Calculated properties

We ran DFT-r2SCAN on Gd2HfN3 (P-3m1) and found that its sizes of spin moments (with spin-orbit coupling, Gd) is 6.87 μB.
We ran r2SCAN+rVV10 on Na2NpCl6 (P42/mnm) and found that its sizes of spin moments (with spin-orbit coupling, Np) is 2.72 μB and its net spin moment (with spin-orbit coupling) is 2.87 μB per formula unit.
We ran DFT-r2SCAN on KAc2IrO6(O2) (P2/m) and found that its sizes of spin moments (with spin-orbit coupling, Ir) is 0.66 μB.
When FeTe3O7Br (P21/c) is calculated with r2SCAN+U, the sizes of spin moments (with spin-orbit coupling, Fe) is 3.83 μB.
We ran r2SCAN+rVV10 on Fr2MnVS4 (C2/c) and found that its sizes of spin moments (with spin-orbit coupling, Mn) is 3.86 μB and its sizes of spin moments (with spin-orbit coupling, V) is 0.47 μB.
We ran r2SCAN+U on Tl2SrMnF6 (Pmmn) and found that its sizes of spin moments (with spin-orbit coupling, Mn) is 4.23 μB and its net spin moment (with spin-orbit coupling) is 5.00 μB per formula unit.
When MnAu6In (C2/m) is calculated with DFT-r2SCAN, the sizes of spin moments (with spin-orbit coupling, Mn) is 4.34 μB and the net spin moment (with spin-orbit coupling) is 4.47 μB per formula unit.
When Fe2WAl (P4/mmm) is calculated with DFT-r2SCAN, the sizes of spin moments (with spin-orbit coupling, Fe) is 2.48 μB.
When U2S3I2 (C2/m) is calculated with r2SCAN+rVV10, the sizes of spin moments (with spin-orbit coupling, U) is 1.79 μB and the net spin moment (with spin-orbit coupling) is 3.79 μB per formula unit.
When EuIrTlH6 (F-43m) is calculated with DFT-r2SCAN, the sizes of spin moments (with spin-orbit coupling, Eu) is 6.80 μB and the net spin moment (with spin-orbit coupling) is 6.98 μB per formula unit.
We ran DFT-r2SCAN on NaTl2CuF8 (P-1) and found that its sizes of spin moments (with spin-orbit coupling, Cu) is 0.66 μB.
We ran DFT-r2SCAN on Fe2Pd5Pt2 (C2/m) and found that its sizes of spin moments (with spin-orbit coupling, Fe) is 3.48 μB, its sizes of spin moments (with spin-orbit coupling, Pd) is 0.29 μB, its sizes of spin moments (with spin-orbit coupling, Pt) is 0.35 μB and its net spin moment (with spin-orbit coupling) is 8.78 μB per formula unit.
When SrPdNpO6 (P-31c) is calculated with DFT-r2SCAN, the sizes of spin moments (with spin-orbit coupling, Np) is 0.95 μB and the net spin moment (with spin-orbit coupling) is 0.94 μB per formula unit.
When Cs2NaCmCl6 (Fm-3m) is calculated with r2SCAN+rVV10, the sizes of spin moments (with spin-orbit coupling, Cm) is 6.48 μB and the net spin moment (with spin-orbit coupling) is 6.83 μB per formula unit.
When Fe2IrCu (P4/mmm) is calculated with DFT-r2SCAN, the sizes of spin moments (with spin-orbit coupling, Fe) is 3.19 μB.
We ran r2SCAN+U on Ba3CaPu2O9 (P321) and found that its sizes of spin moments (with spin-orbit coupling, Pu) is 2.55 μB.
We ran r2SCAN+U+rVV10 on KBiCrCl6 (C2/c) and found that its sizes of spin moments (with spin-orbit coupling, Cr) is 3.45 μB and its net spin moment (with spin-orbit coupling) is 3.99 μB per formula unit.
When Cs2PdNp3O12 (R-3m) is calculated with DFT-r2SCAN, the sizes of spin moments (with spin-orbit coupling, Np) is 0.92 μB.
We ran r2SCAN+rVV10 on CsFeUSe3 (Cmcm) and found that its sizes of spin moments (with spin-orbit coupling, Fe) is 3.03 μB, its sizes of spin moments (with spin-orbit coupling, U) is 2.02 μB and its net spin moment (with spin-orbit coupling) is 1.10 μB per formula unit.
When K4ReO4 (C2/m) is calculated with DFT-r2SCAN, the sizes of spin moments (with spin-orbit coupling, Re) is 0.37 μB.
We ran DFT-r2SCAN on HfVPd6 (P63/mmc) and found that its sizes of spin moments (with spin-orbit coupling, V) is 1.78 μB.
When Fr2PuO2Cl4 (C2/m) is calculated with r2SCAN+U, the sizes of spin moments (with spin-orbit coupling, Pu) is 1.52 μB and the net spin moment (with spin-orbit coupling) is 1.88 μB per formula unit.
When Rb4Y3PaS8 (R-3m) is calculated with r2SCAN+rVV10, the sizes of spin moments (with spin-orbit coupling, Pa) is 0.99 μB and the net spin moment (with spin-orbit coupling) is 1.53 μB per formula unit.
When Rb2TaNiS4 (Fddd) is calculated with r2SCAN+rVV10, the sizes of spin moments (with spin-orbit coupling, Ni) is 0.82 μB and the net spin moment (with spin-orbit coupling) is 1.00 μB per formula unit.
When Co14IrPt (P4/mmm) is calculated with DFT-r2SCAN, the sizes of spin moments (with spin-orbit coupling, Ir) is 0.74 μB, the sizes of spin moments (with spin-orbit coupling, Pt) is 0.39 μB and the net spin moment (with spin-orbit coupling) is 27.61 μB per formula unit.
We ran DFT-r2SCAN on PaPuO4 (R-3m) and found that its sizes of spin moments (with spin-orbit coupling, Pu) is 4.20 μB.
We ran DFT-r2SCAN on BaGdAuS3 (Cmcm) and found that its sizes of spin moments (with spin-orbit coupling, Gd) is 6.94 μB.
We ran DFT-r2SCAN on LiCm2OsO6 (P21/c) and found that its sizes of spin moments (with spin-orbit coupling, Cm) is 6.15 μB, its sizes of spin moments (with spin-orbit coupling, Os) is 1.26 μB and its net spin moment (with spin-orbit coupling) is 10.75 μB per formula unit.
We ran r2SCAN+U+rVV10 on TlCrBr2F (P4/mmm) and found that its sizes of spin moments (with spin-orbit coupling, Cr) is 3.06 μB.
When Fr2Li2CoO4 (P-1) is calculated with r2SCAN+U, the sizes of spin moments (with spin-orbit coupling, Co) is 2.95 μB.
When YbNi4Tl (F-43m) is calculated with DFT-r2SCAN, the sizes of spin moments (with spin-orbit coupling, Yb) is 0.16 μB, the sizes of spin moments (with spin-orbit coupling, Ni) is 0.27 μB and the net spin moment (with spin-orbit coupling) is 1.05 μB per formula unit.
We ran r2SCAN+U on MnHfF6 (R-3) and found that its sizes of spin moments (with spin-orbit coupling, Mn) is 4.28 μB.